DFT results

crystal & symmetry & method & remark & result & experiment \\
\hline
LaGeBO5 & P31 & HSE06 & - & calculated least direct gap 6.10 eV; calculated band gap with spin-orbit coupling 6.09 eV & - \\
Li3BS3 & Pnma & HSE06 & - & calculated least direct gap 4.18 eV; density 1.68 g/cm³; energy above competing phases 3 meV/atom & - \\
Ge3TeSe2 & Cm & HSE06 & - & calculated least direct gap 0.74 eV & - \\
Bi3LaS6 & P21/m & HSE06 & - & calculated least direct gap 2.05 eV & - \\
Y2RuO6 & P21/c & HSE06 & - & calculated least direct gap 1.31 eV & - \\
WBi3O7 & C2 & HSE06 & - & calculated least direct gap 1.39 eV & - \\
In2AgAsS2 & I-4m2 & HSE06 & - & calculated least direct gap 0.80 eV & - \\
TiLu2O5 & Pnma & HSE06 & - & calculated least direct gap 5.25 eV & - \\
Ba2Si3O8 & P21 & HSE06 & - & calculated least direct gap 6.28 eV; calculated band gap with spin-orbit coupling 6.28 eV & - \\
Ga2Ca2Se2S3 & P-3m1 & HSE06 & - & calculated least direct gap 1.84 eV; density 3.43 g/cm³; energy above competing phases 29 meV/atom & - \\
BeZn3S4 & I-42m & HSE06 & - & calculated least direct gap 4.01 eV & - \\
ordered Mg0.4Hg0.6Se & I-4m2 & HSE06 & - & calculated least direct gap 1.09 eV & - \\
Ba2P2TeO9 & P-1 & HSE06 & - & calculated least direct gap 5.18 eV; calculated band gap with spin-orbit coupling 5.12 eV & - \\
Cs2MgFeC6N6 & Fm-3m & HSE06 & - & calculated least direct gap 6.02 eV; calculated band gap with spin-orbit coupling 5.77 eV & - \\
SiBr2Cl2 & C2/c & HSE06 & - & calculated least direct gap 5.94 eV; calculated band gap with spin-orbit coupling 5.74 eV & - \\
Ga2Cs2Sb2O7 & P-3m1 & HSE06 & - & calculated least direct gap 4.75 eV; calculated band gap with spin-orbit coupling 4.65 eV & - \\
Ba2CaO3 & P-3m1 & HSE06 & - & calculated least direct gap 3.79 eV; calculated band gap with spin-orbit coupling 3.64 eV & - \\
PtSm2BaO5 & P4/mbm & HSE06 & 4f levels left out & calculated least direct gap 4.01 eV & - \\
Y2CaS4 & Pnma & HSE06 & - & calculated least direct gap 2.72 eV; calculated band gap with spin-orbit coupling 2.72 eV; density 3.47 g/cm³; energy above competing phases 25 meV/atom & density 3.48 g/cm³ (Yb3S4 type, low-temperature modification, X-ray) \\
HgZn2Se3 & Cc & HSE06 & - & calculated least direct gap 1.43 eV; calculated band gap with spin-orbit coupling 1.30 eV & - \\
SrGe2O5 & Cmce & HSE06 & - & calculated least direct gap 4.16 eV; density 5.66 g/cm³; energy above competing phases 45 meV/atom & - \\
double perovskite Ba2NiMoO6 & Fm-3m & HSE06 & - & calculated least direct gap 3.74 eV & - \\
Ca2FeIrO6 & P21/c & HSE06 & - & calculated least direct gap 1.43 eV & - \\
AlSrSiN3 & Cc & HSE06 & - & calculated least direct gap 4.72 eV; calculated band gap with spin-orbit coupling 4.62 eV; density 4.20 g/cm³; energy above competing phases 6 meV/atom & AlSrSiN3 (orthorhombic, Cmc21): density 4.145 g/cm³ (calculated from X-ray cell) \\